Compound & System & Method & Remark & Shortest bond from adsorbate O to surface Rh [Å] & O-O bond length within the adsorbate [Å] \\
\hline
O$_{2}$(ads) on Rh(211) precovered with cyclopentadienyl (Cp) groups at 1.7 per nm² & 1.78 nm² cell & rev-vdW-DF2 & it may split as it lands; the search may have missed a lower arrangement of the layer & 1.93 & 1.40 \\